Formula  Symmetry  Case  Functional  Remark  Substitution energy [eV]
Ca₂In₉La  P4/mmm  Sr_Ca defect, 1/4 substitution  PET-OMAD-S (machine-learned potential)  -  0.2
Ba₂Cu₄GeSb₃  C222  Bi_Sb defect (4-fold site), 1/9 substitution  MS-B86bl  doubtful: it includes the strain energy of another functional's geometry  0.4
Al₂SrTe₄  P4/nbm  Mg_Al defect (site 2 of 2), 1/8 substitution  LAK  doubtful: it includes the strain energy of another functional's geometry  0.4
Mg3V2O8  R-3m  S substituting for O (3-fold site), 1 in 32  optB88-vdW  doubtful: it includes the strain energy of another functional's geometry  3.6
AgCaCu₄  F4̄3m  Hf_Ca defect, 1/4 substitution  DFT (LDA)  doubtful: it includes the strain energy of another functional's geometry  -0.2
As₂Mg  I4₁22  Be_Mg defect, 1/16 substitution  MACE-MPA-0 (machine-learned potential)  -  1.2
ordered Ta₀.₅Nb₀.₅  Fd3̄m  Hf_Nb defect, 1/16 substitution  SOGGA  -  0.3
Ga₂La₂Mg  P4/mbm  Li_Ga defect, 1/12 substitution  MACE-MPA-0 (machine-learned potential)  -  1.4